Calculated properties

anatase TiO₂ (space group I4₁/amd, #141), Ni_Ti, charge +2, spin 1, about C2 symmetry, nucleus: Ni with 6 O at 1.84 to 1.86 Å, part of the defect, 1.84 Å from the atom with the most spin
functional: PBEsol on HSE06 geometries
remark: transition-metal guests' couplings missed their lab check; a lower, rearranged state exists
isotropic ⁶¹Ni hyperfine interaction: 18.7 MHz
⁶¹Ni anisotropic hyperfine interaction constant b (A∥ = a + 2b): 12.8 MHz

argutite (GeO₂), Ni_Ge, charge -1, spin 1/2, about D2h symmetry, nucleus: Ni with 6 O at 1.88 to 2.00 Å, part of the defect and with the most spin
functional: r2SCAN on HSE06 geometries
remark: transition-metal guests' couplings missed their lab check; much of the isotropic part may be the PAW potential's error; the orbital term is left out, and may be large
isotropic ⁶¹Ni hyperfine interaction: 50.0 MHz